{"compound": "In3Ga3N3PAs2", "space_group": "P1", "system": "external pressure of 3 GPa", "method": "PBEsol", "cell volume per atom [Å³/atom]": 18}
{"compound": "CaRhSe3", "space_group": "Cmcm", "system": "-1% biaxial strain in the (001) plane", "method": "r2SCAN-L", "electronic DOS in a window of about ±0.2 eV centered on the Fermi energy [states/eV per atom]": 0.514}